First-principles data

monoclinic BaScSiO4F (C2/c) by hybrid DFT (HSE06) → computed E_gap 5.83 eV